Simulation summary

With PBE0-D3(BJ)//ωB97X-D3(BJ), we obtain for the gas-phase dissociative ionization e⁻ + Si(vinyl)F2 → Si(vinyl)F + F⁺ + 2 e⁻ (remark: not checked against measurements) a thermodynamic energy threshold E_thr at 0 K of 22.48 eV.